First-principles data

Within SevenNet-l3i5 (machine-learned potential), the BHf$_3$Se$_3$ (010) surface (P2$_1$/m, no. 11) (5.3-Å-thick slab) is found to have a surface energy of 1.2 J/m2.
Within HSE, the La$_2$NTe (001) surface (P4/nmm, no. 129) (9.3-Å-thick slab) is found to have a work function Φ of 1.5 eV.
Within GGA-PBEsol, the Hf$_4$Rh$_5$Sc (101) surface (P4/mmm, no. 123) (12.6-Å-thick slab) is found to have a DOS within ~0.2 eV of E$_F$ of 0.858 states/eV per atom.
Mg3Zn4S7 (Cm) was studied in DD-r2SCANH, where its calculated widest DOS gap near the Fermi level E$_F$ equals 4.612 eV and its calculated gap between the highest occupied and lowest unoccupied levels equals 4.612 eV.
Within HSE, a sheet of Sn3Se3S (P21/m) (1 layer) is found to have a calculated bandgap energy of 0.8 eV.
Within PET-OMat-S (machine-learned potential), Ga$_3$Mg$_2$Pd (P6$_3$/mmc, no. 194) is found to have a compression modulus of 70 GPa.
The (001) surface of CuCo2As2O8 (P-1) (18.7 Å film) was studied in GGA-PBEsol, where its surface energy equals 0.3 J/m2.
La$_2$Ni$_2$O$_5$ (P4$_2$/m, no. 84) was studied in GGA-PBEsol, where its elastic stiffness constant C$_{33}$ equals 302.4 GPa, its elastic stiffness constant C$_{44}$ equals 52.02 GPa, its ν$_{VRH}$ equals 0.314, its polycrystalline longitudinal elastic wave velocity v$_l$ equals 5.800 km/s, its transverse acoustic velocity v$_T$ in polycrystalline form equals 3.018 km/s and its Debye temperature Θ$_D$ from the average sound velocity equals 429.7 K.
rock-salt PbSe (Fm-3m) was studied in LDA (VWN), where its calculated bandgap energy equals 0.3 eV. Experimentally, it has a band gap of 0.27 eV (cubic, 300 K).
Within r2SCAN+SOC, the Cl$_4$Cs$_2$I$_2$Nb (100) surface (I4/mmm, no. 139) (15.4-Å-thick slab) (remark: doubtful: it includes the strain energy of another functional's geometry) is found to have a surface energy of 0.1 J/m2.
Within GGA-PBEsol, neutral Hf$_\text{Ti}$ in Hf$_2$N$_5$Ti$_2$V (R$\bar{3}$m, no. 166) (40-site supercell, all Δμ = 0 relative to the elemental phases) is found to have a formation energy E$_f$ of -0.1 eV.
CuSe$_3$TlZr (Cmcm, no. 63) was studied in HISS+SOC, where its calculated min. direct gap equals 1.366 eV.
Neutral Ge$_\text{Sn}$ (site 2 of 3) in Ge$_3$Se$_5$Sn$_3$Te (P3m1, no. 156) (simulation box of 36 atoms) was studied in GGA-PBEsol, where its calculated widest DOS gap near the Fermi level E$_F$ equals 0.221 eV and its calculated gap between the highest occupied and lowest unoccupied levels equals 0.221 eV.
Within r2SCAN+rVV10, Ca$_3$Cu$_7$Ga$_2$ (C2/m, no. 12) is found to have a DOS within ~0.4 eV of E$_F$ of 0.444 states/eV per atom.
A neutral In-on-Ga antisite (site 1 of 2) in InGaBAs3 (P1) (24-atom cell, from the pure elements) was studied in rev-vdW-DF2 (remark: doubtful: it includes the strain energy of another functional's geometry), where its formation energy E$_f$ equals 0.4 eV.
Within OFR2, IrRuScZr (F$\bar{4}$3m, no. 216) is found to have a calculated bandgap energy of 0.0 eV.